DFT results

An In atom (bonded to 5 O; 2.38 Å from the defect) at an O vacancy (charge +2; the missing O was bonded to 4 In; nearest metals In at 2.4 Å, In at 2.4 Å, In at 2.6 Å, In at 2.7 Å and In at 3.6 Å) in amorphous oxide of In and Zn in the atomic ratio 5:1 was studied in r²SCAN (remark: not checked against measurements; a learned potential made the glass; without the cell's charged background, about 0.2 eV higher per unit of positive charge; with the core hole its sign may differ), where its initial-state In 1s core-level binding energy shift relative to the In average in the defect-free film equals -0.07 eV and its defect-induced initial-state shift in the In 1s binding energy of the same atom equals 0.04 eV.

•Ge(Ge)_3 with added NH2 near the interface between GeO2 and Ge(001) (d_int = 1.4 Å (in Ge, from interface #2)) was studied in HSE06 (remark: one site in one model; the site was built around H, so may be tight; a lower structure may be missing; the passivant also bonds to other atoms; its depth differs with its charge; not checked against measurements), where its binding energy (positive if bound) relative to a free NH2 radical, charge 0 before and after equals 2.85 eV, its binding energy (positive if bound) relative to a free NH2 radical, Fermi level at the VBM of Ge equals 2.85 eV, its NH2 binding energy vs. the free radical, positive when bound, EF at Ge mid-gap equals 2.64 eV and its binding energy relative to an isolated NH2 radical (positive if bound), EF at the Ge conduction-band minimum equals 2.31 eV.

the fcc Ir(111) / Ir2Si-terminated MnP-type IrSi(101) junction (bottom-to-top order, commensurate at 12:3 surface unit cells, ≤1.8% strain, close-packed directions aligned) was studied in r²SCAN (remark: an idealized interface), where its interface plane spacing, Ir (lower) / IrSi (upper) equals 2.41 Å, its shortest interfacial Ir–Si bond length, lower Ir to upper IrSi equals 2.40 Å and its shortest Ir-Ir distance (between the lower Ir and the upper IrSi) equals 2.50 Å.

Within PBE0-D3(BJ)/SMD//B3LYP-D4, aqueous cleavage of the Hf-O bond in Hf(OH)3-OAl(OH)2(H2O) (cluster model of doped or mixed HfO2) by H2O2 with its O-O bond intact (3 additional explicit waters, etchant concentration 1 mol L⁻¹, via initial coordination of the entering ligand to the metal, not the lowest route located) (remark: this method missed its lab check; the metal has fewer neighbors than in many solids, so may react far more easily than its film; the metal may hold too few waters; ωB97M-V's barriers on metals are below measured ones; forms with a further bridge, which can be much lower, were left out) is found to have a Gibbs free energy barrier at 25 °C (largest rise from the reactants or any preceding minimum) of 57.5 kJ/mol.